PET-OMat-S (machine-learned potential) predicts that Sc6InN7 [R-3] has an elastic constant C44 of 126.6 GPa, a Poisson's ratio (Hill average) of 0.210, a longitudinal speed of sound in a polycrystal of 8.675 km/s, a transverse speed of sound in a polycrystal of 5.256 km/s and an elastic Debye temperature of 761.0 K.

PET-MAD-S 1.6 (machine-learned potential) gives In2CdSiO6 [R-3] an elastic constant C44 of 59.18 GPa, a Poisson's ratio (Hill average) of 0.296, a longitudinal speed of sound in a polycrystal of 6.291 km/s, a transverse speed of sound in a polycrystal of 3.387 km/s and an elastic Debye temperature of 500.4 K.

SevenNet-0 (machine-learned potential) predicts that Zn2Y3Si [P4/mmm] has an elastic constant C44 of 25.98 GPa, a Poisson's ratio (Hill average) of 0.365, a longitudinal speed of sound in a polycrystal of 4.314 km/s, a transverse speed of sound in a polycrystal of 1.991 km/s and an elastic Debye temperature of 236.6 K.

MACE-MPA-0 (machine-learned potential) predicts that In2AlMg [I-4m2] has an elastic constant C44 of 7.65 GPa, a Poisson's ratio (Hill average) of 0.401, a longitudinal speed of sound in a polycrystal of 3.330 km/s, a transverse speed of sound in a polycrystal of 1.353 km/s and an elastic Debye temperature of 160.6 K.